Calculated properties

1. rhombohedral CoCl2O8 (space group R-3, #148): DFT-HSE06 calculated minimum direct band gap 4.99 eV
2. tetragonal VCaNaF6 (space group P42nm, #102): r2SCAN+U calculated minimum direct band gap 1.85 eV
3. monoclinic BaKSbS4 (space group P21/m, #11): DFT-HSE06 calculated minimum direct band gap 2.94 eV, calculated SOC-corrected band gap 2.94 eV, calculated minimum direct band gap with spin-orbit coupling 2.94 eV
4. tetragonal AlIn4AgTe8 (space group P-42m, #111): DFT-HSE06 calculated minimum direct band gap 1.21 eV, calculated SOC-corrected band gap 1.00 eV, calculated minimum direct band gap with spin-orbit coupling 1.00 eV
5. monoclinic SnGaBr5 (space group Cc, #9): r2SCAN+rVV10 calculated minimum direct band gap 3.12 eV, calculated SOC-corrected band gap 2.88 eV
6. CsMgInAs2 (space group C2/m): DFT-HSE06 calculated minimum direct band gap 1.40 eV, calculated SOC-corrected band gap 1.31 eV
7. HgZn3S4 (space group Pmn21): DFT-HSE06 calculated minimum direct band gap 2.41 eV, calculated SOC-corrected band gap 2.41 eV, calculated minimum direct band gap with spin-orbit coupling 2.41 eV
8. K2PtH4 (space group P42/mnm): GW (G0W0@r2SCAN) calculated minimum direct band gap 5.80 eV, spectral weight of the quasiparticle peak at the VBM 0.78, quasiparticle weight at the conduction band minimum 0.84, calculated SOC-corrected band gap 5.46 eV, calculated minimum direct band gap with spin-orbit coupling 5.48 eV